Within PBEsol, one Mg adatom at the triangular-microfaceted B step of the Ru(0001) surface is found to have a nearest-neighbour distance to Ru at the foot of the step of 2.73 Å, an AIM atomic charge at the step's foot of 1.27 e and an absolute Hirshfeld spin moment at the foot of the step of 0.00 μB.